Computed values

ordered Mg0.5Zn0.5O [R-3m], (11-20) slab, 9.1 Å thick film by PBE+D3(BJ) → IP 4.86 eV